DFT results

| crystal | symmetry | method | me* [mₑ] |
|---|---|---|---|
| MgZn3S2Se2 | Pmm2 | HSE06 hybrid DFT | 0.18 |